DFT results

Task: estimate the HSE06 result for the O-site N dopant in amorphous InGaZnO (In/Ga/Zn = 2/2/1) (mean over 4 sites with 1 In + 2 Ga around the replaced O) (remark: a learned potential made the glass; not checked against measurements, and a related check on crystals missed).
Answer: transition level above valence band (+1/-1) 1.55 eV

Q: What does HSE06 give for N on S's site beside N on S's site in the same plane in free-standing monolayer 2H-MoS2 (remark: such values missed their lab check)?
A: The transition level above valence band (+1/0) is -0.06 eV, the transition level below conduction band (+1/0) is 2.29 eV, the transition level relative to the vacuum level (+1/0) is -6.44 eV, the transition level above valence band (0/-1) is 1.17 eV, the transition level below conduction band (0/-1) is 1.05 eV and the transition level relative to the vacuum level (0/-1) is -5.20 eV.